{"compound": "Ba3YAs3 (barium yttrium arsenide)", "space_group": "P21/c", "method": "r2SCAN+rVV10", "Ba 5p PDOS per atom integrated over occupied states": 6.0, "centroid of the occupied Ba 5p PDOS (E_VBM = 0) [eV]": -12.94, "Y 4d PDOS per atom integrated over occupied states": 2.0, "As 4s PDOS per atom integrated over occupied states": 1.7, "centroid of the occupied As 4s PDOS (E_VBM = 0) [eV]": -8.78, "As 4p PDOS per atom integrated over occupied states": 4.6}
{"compound": "Co2F5 (cobalt fluoride)", "space_group": "P-1", "method": "r2SCAN+U", "conduction-band density-of-states effective mass [m0]": 6.5, "300 K effective density of conduction-band states NC [cm^-3]": 4.1e+20, "energy separation to the next conduction band of the same spin [eV]": 0.02, "opposite-spin CB edge relative to the overall CB minimum [eV]": 3.06, "hole mass [m0]": 38, "m*_DOS,h [m0]": 17}